RaAgSF [P4/nmm], uniaxial strain ∥ [001]: +3%
functional: WC
theoretical VBM–CBM gap: 1.04 eV

NiCo₅Ge₃ [P6₃/mcm], 6 GPa
functional: r2SCAN
density of electronic states g(E) within roughly 0.4 eV on either side of the Fermi level: 0.746 states/eV per atom
spin polarisation in the vicinity of the Fermi level: -10.96 %
largest local magnetic moment (spin contribution): 1.329 μ_B

PuOs₂Ge₂ [I4/mmm]
functional: PET-OMat-S (machine-learned potential)
remark: without LO-TO splitting
top zone-centre optical mode: 257 cm⁻¹

MoAu₃Ni [C2/c]
functional: r2SCAN
formation energy per atom: 0.26 eV/atom

MgHf₃N₄ [I4/mmm]
functional: PBEsol
density of electronic states g(E) within roughly 0.2 eV on either side of the Fermi level: 0.198 states/eV per atom

CsY₂H₇ [Cmmm]
functional: TPSSh
theoretical smallest valence-to-conduction band gap at the same k-point: 3.409 eV

V2Co [I4/mcm]
functional: SG4
density of electronic states g(E) within roughly 0.2 eV on either side of the Fermi level: 1.111 states/eV per atom

Mg2Pb3S4Se [Imm2]
functional: r2SCAN
formation energy per atom: -0.85 eV/atom

Co₃AsO₈ [R3̄m], 20 GPa
functional: r2SCAN
net spin moment: 0.17 μ_B/atom

ordered BaCu₂In₁.₅Ga₀.₅ [P4̄m2]
functional: PET-OMat-S (machine-learned potential)
volume per atom: 23.7 Å³ per atom

ordered CaHf₀.₅Ti₀.₅O₃ [I4/m], 6 GPa
functional: PBEsol
volume per atom: 11.5 Å³ per atom

ordered In₀.₅Ga₀.₅F₃ [R3̄]
functional: HSE06
volume per atom: 14.0 Å³ per atom

Y₂Co₂CIn₂ [C2/m], 10 GPa
functional: PET-OMat-S (machine-learned potential)
volume per atom: 17.2 Å³ per atom

PtSSe [P3m1], uniaxial strain ∥ [112̄0]: +0.5%
functional: r²SCAN+D3(BJ)
length of lattice vector a: 3.637 Å
lattice parameter c: 20.68 Å
density ρ: 8.557 g cm⁻³
⟨dNN⟩: 2.444 Å
minimum first-shell coordination distance d_min of S: 2.406 Å
d_max from S to its first coordination shell: 2.421 Å

Ca₂MnSbO₆ [C2/m], sheared by +1.2% between the [001] and [010] axes
functional: LDA
remark: not the ground state
largest local magnetic moment (spin contribution): 3.768 μ_B

Pb₂Hg₂ZnTe₅ [I4̄m2], in the Cd₂Hg₂ZnTe₅ lattice
functional: HSE06
theoretical VBM–CBM gap: 1.06 eV

RhCu₆ [R3̄m]
functional: MACE-MPA-0 (machine-learned potential)
C11: 234.5 GPa
C12: 110.2 GPa
C13: 81.45 GPa
C33: 268.6 GPa
C44: 28.11 GPa

C₄F₆ [R3̄m], 4.5 GPa
functional: LDA
theoretical smallest valence-to-conduction band gap at the same k-point: 5.851 eV

SiH₃BrClF [Pnma]
functional: HISS
theoretical VBM–CBM gap: 4.47 eV

Ga₂AlAs₃ [Cmc2₁], Cmc21-ordered, unlike-pair fraction 33%
functional: PBEsol
formation energy per atom: -0.34 eV/atom

AlB2-type chromium diboride, +3% biaxial strain parallel to (0001)
functional: r2SCAN
remark: doubtful
strain energy: 28.40 meV/atom
average of the two in-plane principal stresses (tension taken as positive): 18.66 GPa

NaAg₂InCl₆ [R3]
functional: PBEsol
bulk elastic modulus: 35 GPa

In4AlN3Sb2 [Imm2]
functional: MACE-MPA-0 (machine-learned potential)
frequency of the lowest Γ-point optical mode (negative values denote imaginary frequencies): 14.48 cm⁻¹

Mg₃Cd₂HgSe₆ [P3m1], 4 GPa
functional: r2SCAN
volume per atom: 25.9 Å³ per atom